Simulation summary

brownmillerite Sr2Fe2O5 (space group Pbcm) (under uniaxial strain of +1.6% in the [010] direction) was studied in SOGGA11, where its total magnetic moment per atom equals 0.9 μB per atom.
Within GGA-PBEsol, SrPtMnGe2 (space group I-4m2) is found to have a total magnetic moment per atom of 0.6 μB per atom.
Within DFT-LDA, RuNi5 intermetallic (space group Amm2) is found to have a total magnetic moment per atom of 0.5 μB per atom.
Within GGA-PBEsol, Mn5In intermetallic (space group Cmmm) (+2% strain along the [010] axis, no transverse cell relaxation) is found to have a total magnetic moment per atom of 0.6 μB per atom.
Within GGA-PBE, Sr2CoGe6 (strontium cobalt germanide) (space group C2/m) is found to have a total magnetic moment per atom of 0.0 μB per atom.
LaMn2GeSi (space group I4mm) (ε_biax = +0.5% in the (001) plane) was studied in AM05, where its total magnetic moment per atom equals 0.7 μB per atom.
Within optB86b-vdW, MnRuZnGa (space group F-43m) (spins tetrahedral) is found to have a total magnetic moment per atom of 0.0 μB per atom.
Ti2MnPt2CoAl2 (space group P-4m2) was studied in N12, where its total magnetic moment per atom equals 0.1 μB per atom.
Within PBEsol+SOC, VHfS4 (vanadium hafnium sulfide) (space group I-4) (FM ordering) is found to have a total magnetic moment per atom of 0.2 μB per atom.
VGaF3 (space group Pm-3m) was studied in DFT-LDA, where its total magnetic moment per atom equals 0.0 μB per atom.
VSnS2Se2 (space group Pm) (ε_biax = +1.5% in the (100) plane) was studied in rev-vdW-DF2, where its total magnetic moment per atom equals 0.1 μB per atom.
HfFe4Al intermetallic (space group F-43m) (parallel (FM) spin order) was studied in PBEsol+SOC, where its total magnetic moment per atom equals 0.9 μB per atom.